Simulation summary

Calculations on the reaction Si-H* + AcOH → Si-OAc* + H2 (AcOH = acetic acid) on Si(100)-(2×1) with two H per dimer, one on each dimer atom (1.18 nm² surface unit cell, gas-phase pressure of 10 Pa) with transition-state theory on rev-vdW-DF2//r2SCAN+rVV10 (remark: this method missed its lab check on sticking probabilities) yield a Arrhenius activation energy of the reaction from the adsorbed state (250 °C) of 0.93 eV, a log10 of the rate constant of the reaction from the adsorbed state in s⁻¹ (250 °C) of 2.9, a log10 of the reverse rate constant in s⁻¹ (250 °C) of -4.5 and a log10 of the reaction probability per collision (250 °C) of -10.9.
Calculations on the splitting of a free HfF₂(NH₂) molecule into neutral HfF(NH₂) and F fragments with B2GP-PLYP-D3(BJ)//ωB97X-D3(BJ) (remark: not checked against measurements; the spin-orbit correction may lower a closed shell slightly too much) yield a bond dissociation energy at 0 K of 6.74 eV.
With RPBE//rev-vdW-DF2, we obtain for the CHCHO adsorbate on Co(0001) (remark: the same calculation in rev-vdW-DF2 missed its lab check) a formation energy (against CH4(g), H2O(g) and H2(g)) of 3.50 eV.
Calculations on the reaction of MoOCl₄ with HI to form MoOCl₃I and HCl in the gas phase with transition-state theory with Eckart tunneling on r2SCAN-D4//ωB97X-D3(BJ) (remark: the same calculation in ωB97M-V missed its lab check on rates) yield a log10 of the rate constant in cm³ molecule⁻¹ s⁻¹ (100 °C, high-pressure limit) of -19.9, a log10 of the rate constant in cm³ molecule⁻¹ s⁻¹ (200 °C, high-pressure limit) of -18.5, a log10 of the rate constant in cm³ molecule⁻¹ s⁻¹ (300 °C, high-pressure limit) of -17.5 and a log10 of the rate constant in cm³ molecule⁻¹ s⁻¹ (400 °C, high-pressure limit) of -16.8.
Calculations on the aqueous cleavage of the Si-O bond of Si(OSiH3)2(SiH3)-OSiH3 (a cluster model of silicon's native oxide) by water (associative pathway in pure water, 3 extra explicit H2O) with ωB97M-V/C-PCM//B3LYP-D4 (remark: this method missed its lab check) yield a Gibbs energy barrier at 25 °C (largest rise from the reactants or any minimum reached first) of 107.4 kJ/mol and a log10 of the Eyring rate per bond in s⁻¹ (25 °C, in pure water) of -6.0.
With ωB97M(2)//PBE0-D3(BJ), we obtain for the gas-phase reaction Br2 → 2 Br (remark: not checked against measurements) a reaction enthalpy at 298 K of 183.0 kJ/mol.
Calculations on an O interstitial defect (Oᵢ) in cubic gallium arsenide (charge -2, atom: As with 4 Ga at 2.42 to 2.45 Å and 1 O at 2.97 Å, 3.0 Å from the defect) with r2SCAN ΔSCF (remark: such values missed their lab check; one k-point can split like atoms by about 0.3 eV) yield a core-level As 3d binding-energy shift (relative to the perfect crystal) of -0.69 eV, an initial-state part of the As 3d shift (relative to the perfect crystal) of -0.70 eV and a final-state (screening) part of the As 3d shift (relative to the perfect crystal) of 0.01 eV.
With HSE06-D3(BJ)//r2SCAN+rVV10, we obtain for the reaction AsH3(g) → AsH2* + H* (dissociative adsorption; AsH2 goes to the Si atom and H to the Ge atom) at neighbouring atoms of two dimers in one row (bare Si and bare Ge) on unpassivated, adsorbate-free Si(001) surface, 2×1 (surface cell area 2.36 nm²) (remark: r2SCAN+rVV10 missed its lab check on barriers; a state with two lone dangling bonds may have a lower, spin-polarized form) an activation barrier (from the adsorbed state) of 0.48 eV, a transition-state energy (relative to the separated reactants) of -0.70 eV and a reverse barrier of 1.29 eV.
With HSE06 on r2SCAN geometries, we obtain for an In atom (bonded to 5 O at 2.07 to 2.19 Å) in a-In–Ga–Zn–O with cation ratio In:Ga:Zn = 1:3:2 (non-defective cell, melt-quench realization 1) (remark: such values missed their lab check, which had only other elements; a learned potential made the glass; the sign means little, as η is near 1) a quadrupole coupling C_Q of ¹¹⁵In of 230 MHz.
With optB88-vdW//r2SCAN+rVV10, we obtain for an inhibitor layer of methanesulfonic acid (bound by MeSO3H + NH2* → CH3SO3* + NH3) on amorphous Si3N4 with 4.3 NH2 and 4.3 NH per nm² (1.16 nm² cell) (remark: r2SCAN+rVV10 missed its lab check on layers' densities and losses; one patch of a glass that a learned potential made; the slab has a lower form) a saturation coverage (until sites run out or further molecules gain over 0.8 eV less than the first) of 3.4 molecules per nm².
With HISS, we obtain for an O vacancy in amorphous InGaZnO4 (cooled at 270 K/ps) (168-atom sample no. 3) (remark: a learned potential made the glass; not checked against measurements) a transition level below conduction band (+2/0, between each charge's most stable site) of 0.45 eV.
With ωB97M-V//ωB97X-D3(BJ), we obtain for the dissociative attachment process e + Sn(SiCl₃)Cl₃ → Cl + Sn(SiCl₃)Cl₂⁻ in the gas phase (remark: not checked against measurements) a thermochemical threshold energy at 0 K of -0.26 eV.
With rev-vdW-DF2, we obtain for the SiHF₂ adsorbate on W(110) a shortest bond from adsorbate F to surface W of 2.44 Å, a shortest bond from adsorbate Si to surface W of 2.50 Å, a shortest bond from adsorbate H to surface W of 1.83 Å, a longest F-Si bond length within the adsorbate of 1.70 Å and a Si-H bond length within the adsorbate of 1.70 Å.
With r2SCAN ΔSCF on r2SCAN+rVV10 geometries, we obtain for a surface Hf atom (bonded to 6 O, and to 2 O of the adsorbate; 3.1 Å below the adsorbate-free surface's top heavy atom) beside reacted tBuCOOH (split into C5H9O2 (on Hf) and H (on O)) on amorphous HfO2 with 6.7 OH per nm² (coverage 0.84 per nm²) (remark: its lab check passed, but had no case like this; one small patch, and a learned potential made the glass; its calibration, in a metal, may not carry over; other products may be lower; less sure for a transition metal in a compound) a core-level Hf 4f7/2 binding energy (from the vacuum level of the adsorbate-free surface, calibrated to one measured line) of 20.94 eV.
With harmonic transition-state theory on r2SCAN+rVV10//rev-vdW-DF2, we obtain for CH₂C* → CHC* + H* on the Si-terminated tetragonal MoSi₂(112) surface (remark: the same calculation in rev-vdW-DF2 missed its lab check on barriers) a log10 of the backward rate constant in s⁻¹ (300 °C, per site at unit coverages) of -1.6.
Calculations on a-HfO₂/a-InGaZn₄O₇ interface with a nearby oxygen vacancy (d = 1.8 Å from interface 1 into a-HfO₂, local coordination 3 × Hf, E_F = E_V (a-InGaZn₄O₇), μ ref. O₂ molecule) with r2SCAN (remark: one site in one model; the defect moves or rebonds away from this site; a lower structure may be missing; not checked against measurements) yield a formation energy (charge +2) of -0.90 eV.